DFT results

Calculations on Ru substituting for Sc at the Σ5 (310)[001] symmetric tilt grain boundary in L12 Al3Sc (0.95 solute atoms per nm²) with GGA-PBEsol (remark: not checked against measurements) yield a segregation energy at the most favorable site relative to the corresponding bulk Al$_3$Sc site, negative if segregating of -0.97 eV.